First-principles data

Calculations on an In atom (bonded to 6 O; 3.86 Å from the defect) at interstitial H (charge -1; as a hydroxyl; nearest metals In at 2.6 Å, In at 2.7 Å, In at 2.8 Å, In at 2.9 Å and In at 3.1 Å) in amorphous InGaO_x (In/Ga = 3/1) with r²SCAN (remark: such values missed their lab check, which had only other elements; a learned potential made the glass; it may ionize in a larger cell; metals trap two of the electrons, and in HSE06 such forms are almost never as stable as charge +1) yield a ¹¹⁵In quadrupole coupling C_Q (eQV_zz/h) of 216 MHz and a quadrupolar asymmetry of 0.14. With LAK on r2SCAN geometries, we obtain for an In atom (bonded to 6 O; 3.59 Å from the defect) at an O vacancy (charge +2; the missing O was bonded to 1 In, 1 Ga and 1 Zn; nearest metals Zn at 2.2 Å, Ga at 2.5 Å, In at 2.7 Å, Ga at 3.2 Å and In at 3.4 Å) in amorphous InGaZnO4 cooled from the melt at 3 K/ps (remark: such values missed their lab check, which had only other elements; a learned potential made the glass) a ¹¹⁵In quadrupole coupling C_Q (eQV_zz/h) of 161 MHz. Calculations on an In atom (bonded to 5 O; 3.20 Å from the defect) at an O vacancy holding two H (charge +2; as one H on metal and a hydroxyl; the missing O was bonded to 4 In; nearest metals In at 2.0 Å, In at 2.1 Å, In at 2.4 Å, In at 2.6 Å and In at 3.5 Å) in amorphous InZnO_x (In/Zn = 1/1) with HSE06 on r2SCAN geometries (remark: such values missed their lab check, which had only other elements; a learned potential made the glass) yield a ¹¹⁵In quadrupole coupling C_Q (eQV_zz/h) of 98 MHz. Calculations on an In atom (bonded to 5 O; 2.75 Å from the defect) at interstitial H (charge -1; as a hydroxyl; nearest metals Zn at 2.4 Å, Ga at 2.5 Å, In at 2.6 Å, In at 2.7 Å and In at 2.8 Å) in a-In–Ga–Zn–O with cation ratio In:Ga:Zn = 5:1:3 with LAK on r2SCAN geometries (remark: such values missed their lab check, which had only other elements; a learned potential made the glass; metals trap two of the electrons, and in HSE06 such forms are almost never as stable as charge +1) yield a ¹¹⁵In quadrupole coupling C_Q (eQV_zz/h) of -371 MHz. With LAK on r2SCAN geometries, we obtain for an In atom (bonded to 6 O at 2.12 to 2.25 Å) in a-In–Ga–Zn–O with cation ratio In:Ga:Zn = 4:1:1 (defect-free, quenched sample 4) (remark: such values missed their lab check, which had only other elements; a learned potential made the glass) a ¹¹⁵In quadrupole coupling C_Q (eQV_zz/h) of 106 MHz. With LAK on r2SCAN geometries, we obtain for an In atom (bonded to 5 O at 2.08 to 2.35 Å) in a-In–Ga–Zn–O with cation ratio In:Ga:Zn = 1:1:2 (defect-free, quenched sample 4) (remark: such values missed their lab check, which had only other elements; a learned potential made the glass) a ¹¹⁵In quadrupole coupling C_Q (eQV_zz/h) of -244 MHz. Calculations on an In atom (bonded to 5 O; 3.46 Å from the defect) at interstitial H (charge +1; as a hydroxyl; nearest metals Zn at 2.7 Å, In at 2.7 Å, In at 2.9 Å, Zn at 3.0 Å and In at 3.2 Å) in amorphous In-Zn oxide (In:Zn = 2:1) with r²SCAN (remark: such values missed their lab check, which had only other elements; a learned potential made the glass) yield a ¹¹⁵In quadrupole coupling C_Q (eQV_zz/h) of 221 MHz and a quadrupolar asymmetry of 0.64.